According to HISS + one-dimensional multiphonon theory with HSE06 coupling, an oxygen divacancy (V_O–V_O) in α-alumina (total magnetization (μB): 0 for q = 0, 1 for q = -1) (remark: such values missed their lab check badly, and real capture can be far faster) has a direct multiphonon electron capture cross-section at 300 K, charge state 0 of 3.7e-14 cm².